Calculated properties

According to r²SCAN+rVV10, MgWMo2Se6 (Imm2) has a formation energy of -0.69 eV per atom.

According to HSE06 hybrid DFT, CuCdO2 (P2/c) has a calculated least direct gap of 1.35 eV, a density of 7.37 g/cm³ and an energy above competing phases of 26 meV/atom.

According to r²SCAN+rVV10, Cs8CrO5(N3)3F (P1, No. 1) has a shear modulus of 6 GPa and a Young's modulus of 16 GPa.

At the r²SCAN+DMFT at 600 K with a fixed double counting, paramagnetic level, TiV2Co9 (P-3m1, No. 164) (double counting: fixed, bands: r2scan, kelvin: 600) shows a paramagnet's gap by DMFT of 0.0 eV, a mass enhancement by DMFT of 1.42, a paramagnet's largest lasting local moment along one axis by DMFT of 0.17 μB and a largest instantaneous local moment along one axis by DMFT of 1.82 μB.